Calculated properties

Ga_Se in free-standing monolayer 2H-MoSe₂ was studied in HSE06 hybrid DFT, where its most stable charge state for EF at midgap equals 0.00 e, its upper end of the range of stable charges equals 1 e and its lower limit of the stable charge-state range equals -1 e. Within dielectric-dependent range-separated hybrid r2SCAN, Cl on Se's site beside Cl on Se's site in the same plane in free-standing monolayer 2H-WSe2 is found to have a most stable charge state for EF at midgap of 1 e, an upper end of the range of stable charges of 2 e and a lower limit of the stable charge-state range of -1 e. free-standing 2H-phase MoTe₂ monolayer with one Te atom replaced by N₂ was studied in r2SCAN+rVV10, where its most stable charge state for EF at midgap equals 0.00 e. Within dielectric-dependent range-separated hybrid r2SCAN, F on P's site in free-standing monolayer phosphorene is found to have a most stable charge state for EF at midgap of 0.00 e, an upper end of the range of stable charges of 0.00 e and a lower limit of the stable charge-state range of -1 e.